Simulation summary

DFT-r2SCAN run on tetragonal Cu2AgPSe4 (I-42m) finished: net moment = 0.00 μB/atom
r2SCAN+rVV10 run on hexagonal Nb5Se8 (P6_3/mmc) finished: net moment = 0.11 μB/atom
DFT-r2SCAN run on LuMnB2 (Pnma), (100) surface finished: surface energy = 2.33 J/m2
DFT-r2SCAN run on tetragonal Nb2Ga2Sr3BaO12 (P4/nmm) finished: energy above competing phases = 3 meV/atom